Computed values

RPBE//rev-vdW-DF2 gives the reaction Ru(acac)* → Ru(CH3C(O)CHC(CH2)O)* + H* on Ru(10-15) (acac: acetylacetonate) an Ea from the adsorbed reactant of 0.61 eV.
r2SCAN+rVV10//rev-vdW-DF2 predicts that the reaction MoCp(NO)* → Mo(Cp)* + NO* on Mo(321) (remark: the same calculation in rev-vdW-DF2 missed its lab check; a lower path, on which other bonds change too, may exist) has an Ea from the adsorbed reactant of 0.86 eV.